{"formula": "PtNiSi2", "sg": "Pmn21, No. 31", "case": "(100)-oriented surface, t_film = 7.0 Å", "xc": "GGA-PBE", "surface energy [J/m²]": 1.6}
{"formula": "L12 CeAl3", "case": "(111)-oriented surface, t_film = 14.9 Å", "xc": "PET-OMat-S (machine-learned potential)", "surface energy [J/m²]": 1.0}
{"formula": "ordered Ga0.75Al0.25As", "sg": "Cm, No. 8", "case": "(010)-oriented surface, t_film = 10.2 Å", "xc": "PBE+D3(BJ)", "remark": "doubtful: it includes the strain energy of another functional's geometry", "surface energy [J/m²]": 0.9}
{"formula": "WMoGe2Si2", "sg": "C2/m", "case": "(100) surface, 12.0 Å film", "xc": "optB86b-vdW", "remark": "doubtful: it includes the strain energy of another functional's geometry", "surface energy [J/m²]": 2.1}
{"formula": "ordered Ge0.5Si0.5O2", "sg": "P21/c, No. 14", "case": "(010)-oriented surface, t_film = 8.7 Å", "xc": "GGA-PBE", "surface energy [J/m²]": 0.8}
{"formula": "PtNi2", "sg": "Immm, No. 71", "case": "(100)-oriented surface, t_film = 4.0 Å", "xc": "vdW-DF-C09", "surface energy [J/m²]": 3.0}
{"formula": "AuCu4Al5", "sg": "Cm, No. 8", "case": "(010)-oriented surface, t_film = 4.1 Å", "xc": "GGA-PBEsol", "surface energy [J/m²]": 1.3}
{"formula": "Al5GaSb6", "sg": "Cm, No. 8", "case": "(010)-oriented surface, t_film = 19.8 Å", "xc": "PET-OMat-S (machine-learned potential)", "surface energy [J/m²]": 0.5}
{"formula": "Ta2Co", "sg": "I4/mcm, No. 140", "case": "(101)-oriented surface, t_film = 9.7 Å", "xc": "r2SCAN meta-GGA", "remark": "doubtful: it includes the strain energy of another functional's geometry", "surface energy [J/m²]": 3.0}
{"formula": "full-Heusler Co2FeSi", "case": "(110)-oriented surface, t_film = 7.9 Å", "xc": "MACE-MPA-0 (machine-learned potential)", "surface energy [J/m²]": 2.1}
{"formula": "B20 MnSi", "sg": "P213, No. 198", "case": "(001)-oriented surface, t_film = 4.5 Å", "xc": "GGA-PBEsol", "surface energy [J/m²]": 2.4}
{"formula": "LiCoAs", "sg": "P4/nmm, No. 129", "case": "(001)-oriented surface, t_film = 18.2 Å", "xc": "PET-OMat-S (machine-learned potential)", "surface energy [J/m²]": 0.3}
{"formula": "LiCuClBr", "sg": "P3m1, No. 156", "case": "(11-20)-oriented surface, t_film = 9.7 Å", "xc": "r2SCAN meta-GGA", "surface energy [J/m²]": 0.1}
{"formula": "HfWO4", "sg": "Cmmm", "case": "(010) surface, 13.9 Å film", "xc": "GGA-PBEsol", "surface energy [J/m²]": 0.9}
{"formula": "ε-TaN", "sg": "P-62m, No. 189", "case": "(10-10)-oriented surface, t_film = 6.0 Å", "xc": "optB88-vdW", "remark": "doubtful: it includes the strain energy of another functional's geometry", "surface energy [J/m²]": 3.6}
{"formula": "LiSr2Ge3", "sg": "Pnnm", "case": "(010) surface, 17.6 Å film", "xc": "GGA-PBEsol", "surface energy [J/m²]": 0.4}
{"formula": "Mg2ZnO3", "sg": "Immm, No. 71", "case": "(001)-oriented surface, t_film = 17.9 Å", "xc": "PBE+D3", "remark": "doubtful: it includes the strain energy of another functional's geometry", "surface energy [J/m²]": 2.5}
{"formula": "epsilon-Ag3Sn", "sg": "Pmmn, No. 59", "case": "(100)-oriented surface, t_film = 9.6 Å", "xc": "r2SCAN meta-GGA", "remark": "doubtful: it includes the strain energy of another functional's geometry", "surface energy [J/m²]": 0.6}
{"formula": "thortveitite (Sc2Si2O7)", "sg": "C2/m, No. 12", "case": "(110)-oriented surface, t_film = 15.2 Å", "xc": "rigid-ion Morse (force field)", "surface energy [J/m²]": 1.2}
{"formula": "face-centered cubic Ba", "case": "(111)-oriented surface, t_film = 3.6 Å", "xc": "r2SCAN meta-GGA", "surface energy [J/m²]": 0.3}
{"formula": "SnCdTe2", "sg": "R-3m, No. 166", "case": "(11-20)-oriented surface, t_film = 8.7 Å", "xc": "PET-MAD-S 1.6 (machine-learned potential)", "surface energy [J/m²]": 0.2}
{"formula": "InAlSe3", "sg": "R3c, No. 161", "case": "(11-20)-oriented surface, t_film = 10.0 Å", "xc": "GGA-PBEsol", "surface energy [J/m²]": 0.4}
{"formula": "Fe", "sg": "Fd-3m, No. 227", "case": "(001)-oriented surface, t_film = 6.1 Å", "xc": "GGA-PBE", "surface energy [J/m²]": 2.6, "measured": "Fe (phase not stated): mean surface energy = 2 J/m² (at elevated temperature)"}
{"formula": "GaInO3", "sg": "R-3", "case": "(0001) surface, 4.7 Å film", "xc": "GGA-PBEsol", "surface energy [J/m²]": 1.3}
{"formula": "MoTiC2", "sg": "P-6m2, No. 187", "case": "(11-20)-oriented surface, t_film = 5.4 Å", "xc": "SevenNet-0 (machine-learned potential)", "surface energy [J/m²]": 1.8}
{"formula": "Mg2AgCuAs2", "sg": "P-4m2, No. 115", "case": "(001)-oriented surface, t_film = 13.3 Å", "xc": "vdW-DF2", "remark": "doubtful: it includes the strain energy of another functional's geometry", "surface energy [J/m²]": 0.4}
{"formula": "Tl2BiSbSe4", "sg": "C2/m, No. 12", "case": "(010)-oriented surface, t_film = 10.5 Å", "xc": "GGA-PBEsol", "surface energy [J/m²]": 0.5}
{"formula": "RbLaO2", "sg": "R-3m, No. 166", "case": "(11-20)-oriented surface, t_film = 7.5 Å", "xc": "SevenNet-0 (machine-learned potential)", "surface energy [J/m²]": 0.6}
{"formula": "NbC", "sg": "P63/mmc, No. 194", "case": "(11-20)-oriented surface, t_film = 6.2 Å", "xc": "r2SCAN meta-GGA", "remark": "doubtful: it includes the strain energy of another functional's geometry", "surface energy [J/m²]": 3.1, "measured": "NbC (Fm-3m): mean surface energy = 2.35 J/m²"}
{"formula": "CoNiGeSi", "sg": "Pmm2, No. 25", "case": "(110)-oriented surface, t_film = 6.7 Å", "xc": "DFT-LDA", "remark": "doubtful: it includes the strain energy of another functional's geometry", "surface energy [J/m²]": 1.4}
{"formula": "CaZnF4", "sg": "Cmmm, No. 65", "case": "(010)-oriented surface, t_film = 3.5 Å", "xc": "PET-MAD-S 1.6 (machine-learned potential)", "surface energy [J/m²]": 0.8}
{"formula": "A15 W", "case": "(001)-oriented surface, t_film = 8.2 Å", "xc": "PET-MAD-S 1.6 (machine-learned potential)", "surface energy [J/m²]": 3.7, "measured": "W (Im-3m): mean surface energy = 2.9 J/m²"}